1. bare Rh(111), surface Rh atom (bonded to 9 Rh, and to C of the adsorbate; 0.2 Å above the adsorbate-free surface's top heavy atom; one of 3 alike) beside intact adsorbed Co(CO)3(NO), coverage 1.01 per nm²: r²SCAN on r²SCAN+rVV10 geometries (remark: at best metastable, as a reacted form is lower) ground-state Bader charge of Rh 0.02 e, Bader charge on Rh in the core-hole state, including the charge of the hole -0.10 e
2. one additional Rh atom in a densified amorphous SiO<sub>2</sub> network, charge state +3, averaged over the lowest-energy site in each cell: r2SCAN meta-GGA (remark: the glass is a bond-switching model) Bader charge on the Rh atom 1.44 e, net spin moment 1 μ_B
3. titanium boride TiB<sub>2</sub> in #191, point defect Rh<sub>B</sub>: r2SCAN meta-GGA Bader charge on Rh -1.42 e, Rh magnetic moment 0 μ_B, relaxation volume 16.2 Å³, shortest rhodium-boron distance 1.96 Å, shortest rhodium-titanium distance 2.48 Å
4. isolated Rh atom dissolved in bond-switching-generated amorphous SiO<sub>2</sub> of standard density, charge state +1, averaged over the lowest-energy site in each cell: r2SCAN meta-GGA (remark: the glass is a bond-switching model) Bader charge on the Rh atom 0.76 e, net spin moment 2 μ_B
5. Rh atom inserted into amorphous ZrO<sub>2</sub>, charge state -1, averaged over the lowest-energy site in each cell: r2SCAN meta-GGA (remark: a learned potential made the glass) Bader charge on the Rh atom -0.25 e, net spin moment 0.0 μ_B
6. nickel silicide NiSi<sub>2</sub> in #225, point defect Rh<sub>Si</sub>: r2SCAN meta-GGA Bader charge on Rh -0.65 e, Rh magnetic moment 0 μ_B, relaxation volume -3.8 Å³, shortest rhodium-silicon distance 2.52 Å, shortest rhodium-nickel distance 2.58 Å
7. Ru in #194, vacancy-mediated rhodium diffusion, substituting for Ru, as a complex with a vacant Ru site: r2SCAN meta-GGA Q<sub>B</sub>(Rh, TS) from Bader charge analysis -0.23 e, magnetic moment of Rh at the transition state 0 μ_B, relaxation volume at the saddle point -1.2 Å³, d<sub>min</sub>(Rh-Ru) at the TS 2.64 Å